Computed values

Within evGW0, calcium cyanamide [R-3m, rhombohedral] is found to have a calculated band gap of 6.23 eV.
Within DFT (r2SCAN), orthorhombic lanthanum scandate [Pnma, orthorhombic] is found to have a ΔH_f of -3.85 eV atom⁻¹.
Within DFT (r2SCAN), Zn3HgSe4 [P-43m, cubic] is found to have a ΔH_f of -0.69 eV atom⁻¹.
Ga2BaAs2 [P2_1/c, monoclinic] was studied in r2SCAN+rVV10, where its elongation of the equilibrium morphology equals 1.02, its flatness of the minimum-surface-energy crystal shape equals 1.24, its percentage of total facet area from the dominant form in the equilibrium morphology equals 53 %, its area-weighted mean surface energy from the Wulff construction equals 0.64 J/m2, its energy of formation of a 5 nm nanocrystal equals -0.675 eV atom⁻¹ and its degree of sphericity of the equilibrium crystal habit equals 0.87.